At the HSE level, Sn substituting for Mg (next to 3 Mg, 1 Pd and 3 Rh) in Mg6Rh2Pd (space group P-3m1) (1 in 24) shows an energy of substitution of -0.24 eV.
According to optB88-vdW, Pd-site Bi (Bi_{Pd}) in palladium nickel germanide (PdNiGe) (space group P4/nmm) (1 in every 8 substituted) (remark: doubtful: it includes the strain energy of another functional's geometry) has an energy of substitution of 3.33 eV.